1. Sr₂Ni₅Ge₃ (R3̄m, #166): r2SCAN spin polarisation of the current, negative for the minority spin 0.00 %, highest plasma frequency of any direction 5.88 eV, resistivity times mean free path 12.9 10⁻¹⁶ Ω m², resistivity times mean free path, along the best axis 8.7 10⁻¹⁶ Ω m², root-mean-square Fermi velocity 5.61 10⁵ m/s